Calculated properties

## MgAl2O4 spinel, rhenium dopant on an aluminum site
HSE06 results
ZPL energy for hole capture by the 0 charge state: 4.62 eV
lattice relaxation energy for hole capture by the 0 charge state: 1.09 eV
average phonon energy for hole capture in charge state 0: 84 meV
lower limit of the Huang-Rhys parameter for hole capture at q = 0: 13.1
ΔE_b (classical, nonradiative hole capture, q = 0): 2.85 eV
peak emission energy E_em for hole capture at charge 0 (if radiative): 3.53 eV

## ordered Mg0.5Zn0.5Se in P-4m2, carbon dopant on a zinc site, chemically ordered alloy
DD-RSH-CAM results
ZPL energy for hole capture by the 0 charge state: 2.22 eV
lattice relaxation energy for hole capture by the 0 charge state: 0.91 eV
average phonon energy for hole capture in charge state 0: 20 meV
lower limit of the Huang-Rhys parameter for hole capture at q = 0: 44.7
ΔE_b (classical, nonradiative hole capture, q = 0): 0.48 eV
peak emission energy E_em for hole capture at charge 0 (if radiative): 1.32 eV

## zinc-blende GeSi in F-43m, Na on Ge's site
HSE06 results
remark: not converged with the cell's size; a charge may not be stable
ZPL energy for hole capture by the -1 charge state: 0.55 eV
lattice relaxation energy for hole capture by the -1 charge state: 0.18 eV
ΔE_b (classical, nonradiative hole capture, q = -1): 0.18 eV
peak emission energy E_em for hole capture at charge -1 (if radiative): 0.36 eV

## ordered In0.5Al0.5P in P-4m2, iridium dopant on an aluminum site
DD-RSH-CAM results
remark: a lower state may be missing
ZPL energy for hole capture by the -1 charge state: 1.32 eV
lattice relaxation energy for hole capture by the -1 charge state: 0.20 eV
average phonon energy for hole capture in charge state -1: 37 meV
lower limit of the Huang-Rhys parameter for hole capture at q = -1: 5.5
ΔE_b (classical, nonradiative hole capture, q = -1): 1.55 eV
peak emission energy E_em for hole capture at charge -1 (if radiative): 1.12 eV

## ZnTe, lead dopant on a zinc site
r2SCAN+rVV10 with HSE06 band edges results
ZPL of the conduction-band-to-defect transition (initial charge state +1): 1.65 eV
E_rel (e⁻ capture at q = +1): 0.21 eV
average vibrational quantum for electron capture by a centre of charge +1: 16 meV
classical barrier height E_b for radiationless electron capture at defect charge +1: 2.46 eV
PL band width W(300 K) for electron capture by the +1 state: 0.25 eV

## ZrSiO4 in I41/amd, Be on Zr's site
r2SCAN with HSE06 band edges + a polaron self-interaction correction results
ZPL of the conduction-band-to-defect transition (initial charge state -1): 4.54 eV
E_rel (e⁻ capture at q = -1): 1.26 eV
average vibrational quantum for electron capture by a centre of charge -1: 81 meV
Huang–Rhys factor (lower bound) for electron capture in the -1 charge state: 15.5
classical barrier height E_b for radiationless electron capture at defect charge -1: 2.14 eV
PL band width W(300 K) for electron capture by the -1 state: 0.79 eV

## C-type La2O3, antimony dopant on a lanthanum site, 8a site, CN = 6 (O), d_avg = 2.45 Å
r2SCAN with HSE06 band edges results
ZPL energy for hole capture by the -2 charge state: 3.58 eV
lattice relaxation energy for hole capture by the -2 charge state: 1.06 eV
average phonon energy for hole capture in charge state -2: 40 meV
ΔE_b (classical, nonradiative hole capture, q = -2): 1.49 eV
photoluminescence linewidth at 300 K for recombination of a valence-band hole with the defect in charge state -2: 0.60 eV

## ordered In0.25Al0.75P in P-43m, antimony dopant on an aluminum site, chemically ordered alloy
r2SCAN with HSE06 band edges results
ZPL of the conduction-band-to-defect transition (initial charge state +2): 1.33 eV
E_rel (e⁻ capture at q = +2): 0.27 eV
average vibrational quantum for electron capture by a centre of charge +2: 40 meV
Huang–Rhys factor (lower bound) for electron capture in the +2 charge state: 6.8
classical barrier height E_b for radiationless electron capture at defect charge +2: 1.04 eV
PL band width W(300 K) for electron capture by the +2 state: 0.30 eV

## gamma-InSe in R3m, interstitial Pd
r2SCAN+rVV10 with HSE06 band edges results
remark: a lower state may be missing
ZPL of the conduction-band-to-defect transition (initial charge state +1): 1.00 eV
E_rel (e⁻ capture at q = +1): 0.09 eV
PL band width W(300 K) for electron capture by the +1 state: 0.16 eV

## Si2CN4 in Aea2, chromium interstitial defect
HSE06 results
remark: a lower state may be missing; this method missed its lab check on levels
ZPL of the conduction-band-to-defect transition (initial charge state +2): 3.31 eV
E_rel (e⁻ capture at q = +2): 0.95 eV
average vibrational quantum for electron capture by a centre of charge +2: 92 meV
classical barrier height E_b for radiationless electron capture at defect charge +2: 1.45 eV
free-to-bound emission peak (radiative electron capture, initial q = +2): 2.35 eV
PL band width W(300 K) for electron capture by the +2 state: 0.72 eV

## tausonite (SrTiO3), rhenium dopant on a strontium site
r2SCAN with HSE06 band edges results
remark: an unsure finite-size correction
ZPL of the conduction-band-to-defect transition (initial charge state +5): 1.88 eV
E_rel (e⁻ capture at q = +5): 0.93 eV
average vibrational quantum for electron capture by a centre of charge +5: 74 meV
Huang–Rhys factor (lower bound) for electron capture in the +5 charge state: 12.5
classical barrier height E_b for radiationless electron capture at defect charge +5: 0.24 eV
PL band width W(300 K) for electron capture by the +5 state: 0.66 eV

## luzonite-type Ga0.75Al0.25As, calcium dopant on an aluminum site, chemically ordered alloy
DD-RSH-CAM results
remark: not converged with the cell's size; this method missed its lab check on levels
ZPL of the conduction-band-to-defect transition (initial charge state 0): 1.62 eV
E_rel (e⁻ capture at q = 0): 0.20 eV
average vibrational quantum for electron capture by a centre of charge 0: 19 meV
Huang–Rhys factor (lower bound) for electron capture in the 0 charge state: 10.7
classical barrier height E_b for radiationless electron capture at defect charge 0: 2.49 eV
free-to-bound emission peak (radiative electron capture, initial q = 0): 1.42 eV